Calculated properties

[r2SCAN] V2Ru3Zn (P4/mmm, no. 123): shortest V–Ru bond length = 2.50 angstrom, shortest Ru–Zn bond length = 2.65 angstrom
[r2SCAN] CuGeSbO5 (C2/c, no. 15): elastic constant C11 = 190 GPa, elastic constant C12 = 107 GPa, elastic constant C13 = 85.5 GPa, elastic constant C22 = 211 GPa, elastic constant C23 = 79.0 GPa, elastic constant C33 = 228 GPa
[r2SCAN] CaPd8Ga4 (I4/mmm, no. 139): average volume of calcium atoms by Bader partitioning = 12.8 Å³, average volume of palladium atoms by Bader partitioning = 17.8 Å³, average volume of gallium atoms by Bader partitioning = 12.4 Å³
[HSE06] Na3Ce3PaS8 (R-3m, no. 166): calculated minimum vertical gap between the valence and conduction bands = 1.61 eV
[r2SCAN] CoCr2Se4 (C2/m, no. 12): electron effective mass for density of states calculations = 10 m_e, conduction band effective density of states Nc at 300 K = 8.1e+20 cm^-3, energy distance to the next-lowest conduction band with the same spin orientation = 0.40 eV, effective mass of holes = 0.85 m_e, mh* (DOS) = 2.0 m_e, effective density of states in the valence band at 300 K = 7.2e+19 cm^-3
[r2SCAN] MgNiIrIn (F-43m): bare plasma frequency ωpl = 4.25 eV, rms Fermi velocity ⟨v_F²⟩^(1/2) = 5.27 ×10⁵ m/s, product of resistivity and mean free path = 17.6 ×10⁻¹⁶ Ω m²
[r2SCAN] WRu2Zn (Fm-3m, no. 225): cell volume per atom = 14 Å^3/atom
[r2SCAN] V4Mo3Rh (Pmmm, no. 47): Fermi-level DOS projected onto V 3d orbitals (per eV per V atom) = 0.59, Fermi-level DOS projected onto Mo 4d orbitals (per eV per Mo atom) = 0.50, Fermi-level DOS projected onto Rh 4d orbitals (per eV per Rh atom) = 0.51